amorphous In-Zn oxide (In:Zn = 1:2), O atom (bonded to 1 In and 3 Zn; 3.72 Å from the defect) at an O vacancy (charge +2; the missing O was bonded to 1 In and 3 Zn; nearest metals Zn at 2.1 Å, Zn at 2.3 Å, In at 2.6 Å, Zn at 2.9 Å and Zn at 2.9 Å) / r2SCAN (remark: such values missed their lab check; a learned potential made the glass; the sign means little, as η is near 1) / ¹⁷O quadrupolar coupling constant C_Q -2.21 MHz / asymmetry ηQ of the quadrupole coupling tensor 0.93
amorphous In-Ga-Zn oxide (In:Ga:Zn = 2:1:3), O atom (bonded to 3 In and 1 Ga at 1.91 to 2.30 Å), defect-free, quenched sample 6 / r2SCAN with semicore states (remark: such values missed their lab check; a learned potential made the glass) / ¹⁷O quadrupolar coupling constant C_Q 2.99 MHz
amorphous In-Ga-Zn oxide (In:Ga:Zn = 2:3:1), O atom (bonded to 2 Ga and 1 Zn; 2.89 Å from the defect) at an O vacancy (charge 0; the missing O was bonded to 2 Ga and 1 Zn; nearest metals Ga at 1.6 Å, Ga at 1.7 Å, Zn at 2.7 Å, Ga at 3.4 Å and Zn at 3.5 Å) / HSE06 on r2SCAN geometries (remark: such values missed their lab check; a learned potential made the glass) / ¹⁷O quadrupolar coupling constant C_Q 6.25 MHz
gallium zinc oxide (amorphous, 2 Ga per 1 Zn), O atom (bonded to 3 Ga; 3.07 Å from the defect) at interstitial H (charge +1; as a hydroxyl; nearest metals Ga at 2.4 Å, Ga at 2.4 Å, Ga at 2.6 Å, Ga at 2.9 Å and Ga at 2.9 Å) / HSE06 on r2SCAN geometries (remark: such values missed their lab check; a learned potential made the glass; includes a lasting rearrangement of the glass) / ¹⁷O quadrupolar coupling constant C_Q 5.70 MHz
amorphous 2:1:2 indium-gallium-zinc oxide, O atom (bonded to 2 In and 2 Zn; 3.34 Å from the defect) at interstitial H (charge +1; as a hydroxyl; nearest metals Zn at 2.4 Å, In at 2.7 Å, In at 2.7 Å, In at 2.8 Å and Zn at 2.9 Å) / r2SCAN (remark: such values missed their lab check; a learned potential made the glass) / ¹⁷O quadrupolar coupling constant C_Q 2.26 MHz / asymmetry ηQ of the quadrupole coupling tensor 0.55
amorphous 1:4:1 indium-gallium-zinc oxide, O atom (bonded to 2 Ga and 1 Zn at 1.87 to 1.96 Å), sample 7, generated by quenching, no defect introduced / r2SCAN with semicore states (remark: such values missed their lab check; a learned potential made the glass) / ¹⁷O quadrupolar coupling constant C_Q 2.78 MHz
amorphous 1:3:2 indium-gallium-zinc oxide, O atom (bonded to 1 In and 2 Ga; 3.03 Å from the defect) at an O vacancy with one H 2.5 Å away (charge -1; as H on metal; the missing O was bonded to 2 In, 1 Ga and 1 Zn; the metals nearest to the vacant site are In at 1.8 Å, In at 1.9 Å, Ga at 2.3 Å, Zn at 2.5 Å and Zn at 3.7 Å) / HSE06 on r2SCAN geometries (remark: such values missed their lab check; a learned potential made the glass; metals trap two of the electrons, and in HSE06 such forms are almost never as stable as charge +1) / ¹⁷O quadrupolar coupling constant C_Q 5.88 MHz
amorphous 3:2:1 indium-gallium-zinc oxide, O atom (bonded to 2 In and 1 Ga; 3.07 Å from the defect) at an O vacancy (charge +2; the missing O was bonded to 3 In and 1 Zn; nearest metals In at 2.3 Å, In at 2.3 Å, Zn at 2.5 Å, In at 2.5 Å and Ga at 3.4 Å) / LAK on r2SCAN geometries (remark: such values missed their lab check; a learned potential made the glass; includes a lasting rearrangement of the glass) / ¹⁷O quadrupolar coupling constant C_Q 4.66 MHz
indium zinc oxide (amorphous, 2 In per 1 Zn), O atom (bonded to 1 In and 3 Zn; to 2 In and 2 Zn without the defect; 3.66 Å from the defect) at an O vacancy holding one H (charge -1; as H on metal; the missing O was bonded to 3 In; nearest metals In at 1.7 Å, In at 2.3 Å, In at 2.5 Å, In at 3.0 Å and In at 3.0 Å) / HSE06 on r2SCAN geometries (remark: such values missed their lab check; a learned potential made the glass; the structure isn't a minimum in HSE06; it may ionize in a larger cell; metals trap two of the electrons, and in HSE06 such forms are almost never as stable as charge +1) / ¹⁷O quadrupolar coupling constant C_Q 4.21 MHz
indium gallium oxide (amorphous, 2 In per 1 Ga), O atom (bonded to 3 In and 1 Ga; 2.40 Å from the defect) at interstitial H (charge -1; as H on metal; nearest metals Ga at 1.7 Å, In at 1.9 Å, Ga at 3.0 Å, In at 3.2 Å and In at 3.4 Å) / r2SCAN (remark: such values missed their lab check; a learned potential made the glass; the structure isn't a minimum in HSE06; usually not the lowest form at this charge) / ¹⁷O quadrupolar coupling constant C_Q -2.28 MHz / asymmetry ηQ of the quadrupole coupling tensor 0.60
indium gallium oxide (amorphous, 1 In per 1 Ga), O atom (bonded to 2 In and 1 Ga; 2.51 Å from the defect) at an O vacancy (charge 0; the missing O was bonded to 1 In and 2 Ga; nearest metals Ga at 1.5 Å, Ga at 1.7 Å, In at 2.3 Å, In at 3.5 Å and In at 3.6 Å) / HSE06 on r2SCAN geometries (remark: such values missed their lab check; a learned potential made the glass) / ¹⁷O quadrupolar coupling constant C_Q 5.79 MHz
amorphous In-Ga-Zn oxide (In:Ga:Zn = 5:1:6), O atom (bonded to 1 In and 3 Zn; 2.97 Å from the defect) at an O vacancy with one H 2.6 Å away (charge -1; as H on metal; the missing O was bonded to 2 In and 2 Zn; the metals nearest to the vacant site are In at 1.6 Å, In at 1.9 Å, Zn at 2.6 Å, Zn at 2.7 Å and Zn at 2.9 Å) / HSE06 on r2SCAN geometries (remark: such values missed their lab check; a learned potential made the glass; it may ionize in a larger cell; metals trap two of the electrons, and in HSE06 such forms are almost never as stable as charge +1) / ¹⁷O quadrupolar coupling constant C_Q -1.65 MHz
gallium zinc oxide (amorphous, 1 Ga per 2 Zn), O atom (bonded to 1 Ga and 2 Zn; 3.10 Å from the defect) at an O vacancy holding two H (charge 0; as two H on metals; the missing O was bonded to 1 Ga and 3 Zn; nearest metals Ga at 1.7 Å, Zn at 2.2 Å, Zn at 2.4 Å, Zn at 2.5 Å and Zn at 3.3 Å) / LAK on r2SCAN geometries (remark: such values missed their lab check; a learned potential made the glass; includes a lasting rearrangement of the glass) / ¹⁷O quadrupolar coupling constant C_Q 4.14 MHz
gallium zinc oxide (amorphous, 1 Ga per 1 Zn), O atom (bonded to 1 Ga and 2 Zn; 2.50 Å from the defect) at an O vacancy (charge 0; the missing O was bonded to 2 Ga and 1 Zn; nearest metals Ga at 1.2 Å, Ga at 1.6 Å, Zn at 2.1 Å, Zn at 2.8 Å and Ga at 3.2 Å) / LAK on r2SCAN geometries (remark: such values missed their lab check; a learned potential made the glass; the sign means little, as η is near 1) / ¹⁷O quadrupolar coupling constant C_Q 3.80 MHz
indium gallium oxide (amorphous, 1 In per 5 Ga), O atom (bonded to 3 Ga; 3.80 Å from the defect) at an O vacancy with two H 3.9 and 4.1 Å away (charge 0; as two H on metals; the missing O was bonded to 3 Ga; the metals nearest to the vacant site are Ga at 2.1 Å, Ga at 2.1 Å, Ga at 2.8 Å, Ga at 2.9 Å and Ga at 2.9 Å) / LAK on r2SCAN geometries (remark: such values missed their lab check; a learned potential made the glass; includes a lasting rearrangement of the glass) / ¹⁷O quadrupolar coupling constant C_Q 5.64 MHz
amorphous In-Ga-Zn oxide (In:Ga:Zn = 1:1:4), O atom (bonded to 1 Ga and 3 Zn; 3.27 Å from the defect) at interstitial H (charge -1; as H on metal; nearest metals Zn at 1.6 Å, Ga at 2.2 Å, Ga at 2.6 Å, Ga at 3.0 Å and Zn at 3.1 Å) / HSE06 on r2SCAN geometries (remark: such values missed their lab check; a learned potential made the glass; usually not the lowest form at this charge; includes a lasting rearrangement of the glass) / ¹⁷O quadrupolar coupling constant C_Q 4.52 MHz
gallium zinc oxide (amorphous, 5 Ga per 1 Zn), O atom (bonded to 2 Ga and 1 Zn; 3.14 Å from the defect) at an O vacancy (charge 0; the missing O was bonded to 3 Ga; nearest metals Ga at 1.6 Å, Ga at 1.6 Å, Ga at 2.9 Å, Zn at 3.7 Å and Ga at 3.7 Å) / r2SCAN (remark: such values missed their lab check; a learned potential made the glass) / ¹⁷O quadrupolar coupling constant C_Q 5.89 MHz / asymmetry ηQ of the quadrupole coupling tensor 0.19
amorphous In-Ga oxide (In:Ga = 3:1), O atom (bonded to 3 In and 1 Ga; 2.86 Å from the defect) at an O vacancy holding one H (charge +1; as H on metal; the missing O was bonded to 4 In; nearest metals In at 2.2 Å, In at 2.4 Å, In at 2.6 Å, In at 2.7 Å and Ga at 2.9 Å) / HSE06 on r2SCAN geometries (remark: such values missed their lab check; a learned potential made the glass) / ¹⁷O quadrupolar coupling constant C_Q 3.66 MHz
indium zinc oxide (amorphous, 1 In per 1 Zn), O atom (bonded to 2 In and 2 Zn; 3.27 Å from the defect) (the lower in coupling of 2 such) at an O vacancy with one H 4.2 Å away (charge +1; as H on metal; the missing O was bonded to 3 In and 1 Zn; the metals nearest to the vacant site are In at 2.0 Å, In at 2.3 Å, In at 2.5 Å, Zn at 2.6 Å and Zn at 2.6 Å) / r2SCAN (remark: such values missed their lab check; a learned potential made the glass; the sign means little, as η is near 1) / ¹⁷O quadrupolar coupling constant C_Q 1.77 MHz / asymmetry ηQ of the quadrupole coupling tensor 0.97
amorphous In-Ga-Zn oxide (In:Ga:Zn = 1:2:1), O atom (bonded to 1 In, 2 Ga and 1 Zn; 3.22 Å from the defect) at interstitial H (charge -1; as H on metal; nearest metals Ga at 1.6 Å, Ga at 2.7 Å, Ga at 2.9 Å, Zn at 3.2 Å and Zn at 3.4 Å) / HSE06 on r2SCAN geometries (remark: such values missed their lab check; a learned potential made the glass; usually not the lowest form at this charge) / ¹⁷O quadrupolar coupling constant C_Q 1.91 MHz
amorphous 4:1:1 indium-gallium-zinc oxide, O atom (bonded to 1 In and 2 Ga at 1.82 to 2.20 Å), sample 6, generated by quenching, no defect introduced / r2SCAN with semicore states (remark: such values missed their lab check; a learned potential made the glass) / ¹⁷O quadrupolar coupling constant C_Q 5.88 MHz
gallium zinc oxide (amorphous, 1 Ga per 5 Zn), O atom (bonded to 2 Ga and 2 Zn; 2.59 Å from the defect) at interstitial H (charge -1; as H on metal; nearest metals Zn at 1.6 Å, Ga at 1.7 Å, Ga at 3.1 Å, Zn at 3.2 Å and Zn at 3.4 Å) / LAK on r2SCAN geometries (remark: such values missed their lab check; a learned potential made the glass; usually not the lowest form at this charge) / ¹⁷O quadrupolar coupling constant C_Q 2.80 MHz
indium zinc oxide (amorphous, 5 In per 1 Zn), O atom (bonded to 4 In at 2.09 to 2.42 Å), sample 4, generated by quenching, no defect introduced / r2SCAN with semicore states (remark: such values missed their lab check; a learned potential made the glass; the sign means little, as η is near 1) / ¹⁷O quadrupolar coupling constant C_Q 2.80 MHz
amorphous In2O3, O atom (bonded to 4 In at 2.09 to 2.26 Å), defect-free, quenched sample 7 / LAK on r2SCAN geometries (remark: such values missed their lab check; a learned potential made the glass) / ¹⁷O quadrupolar coupling constant C_Q 2.35 MHz
amorphous 10:1:1 indium-gallium-zinc oxide, O atom (bonded to 3 In and 1 Zn at 2.02 to 2.25 Å), sample 5, generated by quenching, no defect introduced / LAK on r2SCAN geometries (remark: such values missed their lab check; a learned potential made the glass; the sign means little, as η is near 1) / ¹⁷O quadrupolar coupling constant C_Q 1.93 MHz
low-density amorphous InGaZnO4 (4.75 g/cm³), O atom (bonded to 2 In and 1 Zn; 2.97 Å from the defect) at an O vacancy (charge 0; the missing O was bonded to 2 In and 1 Ga; nearest metals Ga at 1.4 Å, In at 2.0 Å, In at 2.0 Å, Ga at 3.1 Å and Zn at 3.1 Å) / r2SCAN (remark: such values missed their lab check; a learned potential made the glass) / ¹⁷O quadrupolar coupling constant C_Q 4.92 MHz / asymmetry ηQ of the quadrupole coupling tensor 0.36
amorphous In-Ga-Zn oxide (In:Ga:Zn = 3:1:1), O atom (bonded to 1 In, 1 Ga and 2 Zn at 1.87 to 2.30 Å), defect-free, quenched sample 8 / r2SCAN with semicore states (remark: such values missed their lab check; a learned potential made the glass; the sign means little, as η is near 1) / ¹⁷O quadrupolar coupling constant C_Q -1.91 MHz
amorphous 1:3:6 indium-gallium-zinc oxide, O atom (bonded to 3 Ga; to 3 Ga and 1 Zn without the defect; 2.32 Å from the defect) at an O vacancy holding one H (charge +1; as H on metal; the missing O was bonded to 1 Ga and 3 Zn; nearest metals Zn at 1.6 Å, Ga at 2.3 Å, Zn at 2.5 Å, Ga at 3.0 Å and Zn at 3.2 Å) / HSE06 on r2SCAN geometries (remark: such values missed their lab check; a learned potential made the glass) / ¹⁷O quadrupolar coupling constant C_Q 6.22 MHz
indium zinc oxide (amorphous, 1 In per 3 Zn), O atom (bonded to 1 In and 3 Zn; 3.54 Å from the defect) at an O vacancy holding two H (charge 0; as two H on metals; the missing O was bonded to 1 In and 3 Zn; nearest metals In at 2.0 Å, Zn at 2.1 Å, Zn at 2.1 Å, Zn at 2.3 Å and In at 3.3 Å) / HSE06 on r2SCAN geometries (remark: such values missed their lab check; a learned potential made the glass) / ¹⁷O quadrupolar coupling constant C_Q 2.65 MHz
amorphous In-Zn oxide (In:Zn = 1:5), O atom (bonded to 4 Zn at 1.92 to 2.06 Å), defect-free, quenched sample 6 / r2SCAN with semicore states (remark: such values missed their lab check; a learned potential made the glass; the sign means little, as η is near 1) / ¹⁷O quadrupolar coupling constant C_Q -2.21 MHz
amorphous 5:1:3 indium-gallium-zinc oxide, O atom (bonded to 1 In, 1 Ga and 1 Zn; 3.88 Å from the defect) at interstitial H (charge +1; as a hydroxyl; nearest metals Zn at 2.6 Å, In at 2.6 Å, In at 2.7 Å, In at 2.7 Å and In at 2.8 Å) / r2SCAN (remark: such values missed their lab check; a learned potential made the glass) / ¹⁷O quadrupolar coupling constant C_Q 4.47 MHz / asymmetry ηQ of the quadrupole coupling tensor 0.39